Simulation summary

When a substitutional vanadium impurity at the In site in cubic In₂O₃ (In site with 6 O ligands, mean bond length 2.19 Å, net spin moment 0 μB when the charge is +2 and 1 μB when it is +1) is calculated with HISS (remark: the host also self-traps holes; such barriers missed their lab check, and real ones can be far lower), the classical capture barrier from the configuration-coordinate curves (hole capture at charge +1) is 0.05 eV and the Marcus capture barrier (hole capture at charge +1) is 0.02 eV.
We ran DD-r²SCAN on Al_C in C (space group Fd3̄m) (total magnetic moment 2 μB for q = +1 and 1 μB for q = 0) (remark: such barriers missed their lab check, and real ones can be far lower) and found that its classical capture barrier from the configuration-coordinate curves (hole capture at charge 0) is 0.00 eV and its Marcus capture barrier (hole capture at charge 0) is 0.00 eV.